Simulation summary

- cubic ScFe$_5$ (F-43m, no. 216): r2SCAN states at the Fermi level 0.55 per eV per atom
- CaBiGaO5 (C2/c): r2SCAN electrons per atom (filled shells, Bi 6s) 1.0, band centre from the valence band top (filled shells, Bi 6s) -8.49 eV, electrons per atom (filled shells, Bi 6p) 1.1, band centre from the valence band top (filled shells, Bi 6p) -3.75 eV, electrons per atom (filled shells, Ga 4s) 0.5, band centre from the valence band top (filled shells, Ga 4s) -5.42 eV